hexagonal gallium mononitride, interstitial Au atom, charge 0, spin 1/2, about C1 symmetry, nucleus: Ga with 2 N at 1.90 to 1.91 Å, 1 Au at 2.29 Å and 3 Ga at 2.50 to 2.72 Å, part of the defect and with the most spin / DD-PBE0 on HSE06 geometries (remark: the isotropic part lacks core polarization) / isotropic ⁶⁹Ga hyperfine coupling a 2922 MHz / axial ⁶⁹Ga hyperfine coupling b (A∥ = a + 2b) 88.8 MHz
β-Ga2O3 (space group C2/m), Cl on O's site next to N on O's site, charge +1, spin 1/2, on the O site with 3 Ga at a mean 1.91 Å and the O site with 3 Ga at a mean 1.87 Å, about C1 symmetry, nucleus: Ga with 1 N at 1.93 Å, 4 O at 1.93 to 2.12 Å and 1 Cl at 2.41 Å, 1.93 Å from the atom with the most spin / PBEsol on HSE06 geometries (remark: the isotropic part lacks core polarization) / isotropic ⁶⁹Ga hyperfine coupling a -117 MHz / axial ⁶⁹Ga hyperfine coupling b (A∥ = a + 2b) 1.62 MHz
zincblende gallium monoarsenide, substitutional Os on the Ga site, charge 0, spin 1/2, about C3v symmetry, nucleus: Ga with 4 As at 2.45 to 2.46 Å, 4.09 Å from the atom with the most spin, mean of 3 alike / PBEsol on HSE06 geometries (remark: sensitive to the k-mesh; the isotropic part lacks core polarization) / isotropic ⁶⁹Ga hyperfine coupling a 256 MHz / axial ⁶⁹Ga hyperfine coupling b (A∥ = a + 2b) 6.39 MHz